Calculated properties

TiMo$_{2}$NbS$_{8}$ (space group P3m1) / LDA (VWN) / D(E) averaged from about 0.4 eV below to about 0.4 eV above E$_{F}$: 0.306 states/eV per atom
PtPd$_{3}$Ge$_{2}$Si$_{2}$ (space group Pm), at 4 gigapascals / PET-OMAD-S (machine-learned potential) / mean atomic volume: 14.9 A^3/atom
MnAsTe$_{3}$ (space group C2/m) / rev-vdW-DF2 / crystal density: 6.246 g/cc / average nearest-neighbor distance: 2.630 angstrom / unit-cell parameter a: 7.140 angstrom / lattice constant b: 12.02 angstrom / c lattice constant: 6.720 angstrom / lattice parameter β (conventional cell): 109.0 deg
6H-CdI2 (space group P-3m1) / PET-OMAD-S+D3(BJ) (machine-learned potential) (remark: without LO-TO splitting) / highest optical phonon frequency at Γ: 152 cm^-1